- wurtzite InN, (11-20) surface, 7.1 Å film: HSE06+D3(BJ) electron affinity 4.6 eV [observed: InN (P63mc): electron affinity = 5.8 eV (approximate value)]
- MoReS4 in P-1, P substituting for S (site 3 of 4), 1 in 16: PBE+D3(BJ) substitution energy 0.4 eV
- RuC2 in Pmmn, neutral Ru-site vacancy, 24-atom cell, Ru-rich: SevenNet-l3i5 (machine-learned potential) defect formation energy 0.9 eV
- SnZrS4, (110) film, about 8 Å thick ({100} on the underlying cubic axes), with Se for the outermost S: HSE06@PBE calculated smallest direct gap 1.675 eV
- W2VSi6 in Immm, (0 0 1) surface, 14.3 Å film: r2SCAN density of states within about 0.2 eV of the Fermi level 0.448 states/eV per atom
- FeAsCl in Pmn21, (010) surface, 11.4 Å film: PBEsol (remark: doubtful) mean distance to the nearest neighbour 2.213 Å, distance between the film's outermost nuclei 10.47 Å, shortest distance between two atoms 2.152 Å
- defect chalcopyrite CdGa2Se4 in I-4, neutral Ga vacancy (site 1 of 2), 35-atom cell: PBEsol+D3 (remark: doubtful) net spin moment of the cell 1 μB
- Ga3Zr in I4/mmm: LDA density of states within about 0.2 eV of the Fermi level 0.283 states/eV per atom, mean Fermi velocity 7.243 10⁵ m/s
- GaBiO3 in R3c, (11-20) surface, 5.5 Å film: r2SCAN+rVV10 (remark: doubtful: it includes the strain energy of another functional's geometry) surface energy 1.1 J/m²
- TaTiSr2O6 in P4/mmm, neutral O-site vacancy (next to 1 Ta and 1 Ti), 30-atom cell, from the pure elements: revPBE (remark: doubtful: it includes the strain energy of another functional's geometry) defect formation energy 6.1 eV
- PdRb2Cl4 in P4/mmm: PET-MAD-S 1.6 (machine-learned potential) volume 32 Å³ per atom
- CrOCl in Pmmn: r2SCAN+rVV10 hole mass (harmonic mean over directions) 1.080 m_e, largest spin moment on one atom 2.912 μB
- MoWS3Te in P3m1, As on the S site (site 2 of 3), 1 in 12: rev-vdW-DF2 substitution energy 1.6 eV
- SnGe2Se3 in Cm, (010) surface, 8.0 Å film: HSEsol ionization potential 5.2 eV
- NbWSe3Te in P3m1, I substituting for Se (site 2 of 3), 1 in 12: LDA (remark: doubtful: the average over energy may be far from the value at the Fermi level itself, and can even change the other way) density of states within about 0.4 eV of the Fermi level 0.369 states/eV per atom
- ZrHf2Se6 in C2/m, neutral Zr antisite on the Hf site, 27-atom cell, from the pure elements: MACE-MPA-0+D3(BJ) (machine-learned potential) defect formation energy 0.1 eV